Simulation summary

When Zr<sub>2</sub>Nb<sub>3</sub>Co<sub>4</sub>CuSn<sub>5</sub> (I-4m2, no. 119) (temperature: 300) is calculated with r²SCAN, the maximum directional lattice thermal conductivity at 300 K from the Boltzmann transport equation with r2SCAN is 14.92 W/m-K, the average lattice thermal conductivity κ<sub>L</sub> at 300 K without isotope scattering (Boltzmann transport equation, r2SCAN) is 12.90 W/m-K, the fractional four-phonon contribution to the inverse lifetime of heat-carrying phonons at 300 K from Boltzmann transport theory at the r2SCAN level is 3.1 %, the thermal-conductivity-weighted median phonon mean free path at 300 K from r2SCAN BTE calculations is 46.2 nm, the BTE-calculated LTC along the a axis at 300 K using r2SCAN is 14.92 W/m-K and the b-axis lattice thermal conductivity at 300 K from the Boltzmann transport equation with r2SCAN is 14.92 W/m-K.